zinc-blende InSb (F-43m), (110) surface, 14.1 Å film by DFT-r2SCAN → surface energy 0.44 J/m2
Cd₃HgZn₄Se₈ (R3m) by DFT-PBE → computed band gap 0.37 eV